[DFT (PBEsol)] rhombohedral Co9MoTa2 [R-3m, no. 166], (0001) surface, 12.3 Å thin film: surface formation energy = 3.12 J m⁻²
[DFT (PBE)] monoclinic LaLuO3 [P21/m, no. 11], (0 1 0) surface, 7.5 Å thin film (remark: doubtful: the cells may differ in a second way, such as a distortion that only some of them made, so their differences needn't come from the stated change): ionization potential = 4.21 eV
[PBE+D3(BJ)] rhombohedral SbSe3Sr [R-3, no. 148]: ΔH_f = -0.77 eV/atom
[DFT (PBE)] orthorhombic HInO2 [Pmn21, no. 31], (1 0 0) surface, 6.7 Å thin film: ionization potential = 6.68 eV
[rev-vdW-DF2] TaInPI [P3m1], sheet, 3 layers: density of electronic states g(E) within roughly 0.2 eV on either side of the Fermi level = 0.574 states/eV per atom
[DFT (PBE)] orthorhombic Al2AsGaP2 [Imm2, no. 44]: calculated minimum direct band gap = 1.577 eV
[PBE+D3(BJ)] rhombohedral SbScSe2Te [R3m, no. 160]: conduction-band effective mass = 0.56 mₑ
[DFT (PBE)] Pd2GeSi [Pmc21]: lattice constant a = 3.498 Å, b = 6.277 Å, cell parameter along the c axis = 5.765 Å, density = 8.228 g/cm^3, average nearest-neighbor distance ⟨d_NN⟩ = 2.483 Å, min. internuclear distance = 2.445 Å